Simulation summary

CaI2 (Pnma); vdW-DF3-opt1; computed band gap: 3.37 eV [experiment: CaI2 (P-3m1): band gap 6.0 eV]
Sr4SeTe3 (No. 65), +2.4% uniaxial strain along [100], other dimensions held; hybrid DFT (HSE06); computed band gap: 2.48 eV